formula; space group; system; functional; remark; frequency of the lowest Γ-point optical mode (negative values denote imaginary frequencies) [cm-1]
SiC; Cm; at 3 GPa; DFT (r2SCAN); -; 250.3
Hf2NiAl3; R-3m, #166; -; DFT (LDA); -; 107.1
Ni2CuAl; I4/mmm, #139; +1% biaxial strain in the (001) plane; hybrid DFT (HSE06); -; 193.4
CrMo2Ir6Zn3; Cmmm, #65; -; DFT (r2SCAN); -; 99.31
Na2ZnSnTe4; I-4, #82; -; DFT (PBEsol); -; 26.37
Fe3CoMn2; P4/mmm; at 2.5 GPa; DFT (PBEsol); doubtful; 129.4
BaMn2Sn2; I4/mmm; +0.75% shear strain between [100] and [001]; DFT (PBEsol); doubtful: a reported test of magnetic order or of stability may not show what is said of it; 27.75
CaZn2Ge2; C2/m, #12; -; MACE-MPA-0 (machine-learned potential); doubtful; 22.60
IrCu3; Pmm2, #25; -; PET-MAD-S 1.6 (machine-learned potential); -; 86.08
AlAsSnSe; P3m1, #156; -; MACE-MPA-0+D3(BJ) (machine-learned potential); -; 46.16
CsCuC2; P4/mmm, #123; -; PET-OMat-S (machine-learned potential); -; 28.95
Ba2CuZn; R3m, #160; -; rVV10; -; 45.34